Calculated properties

1. Al2GeTe (I-42d, No. 122): r²SCAN, quasi-harmonic to first order mean linear thermal expansion at 300 K by r2SCAN 6.4 10⁻⁶/K, mean linear thermal expansion from 300 to 1000 K by r2SCAN 7.1 10⁻⁶/K, mean Grüneisen parameter at 300 K by r2SCAN 0.75, thermal pressure coefficient at 300 K by r2SCAN 1.05 MPa/K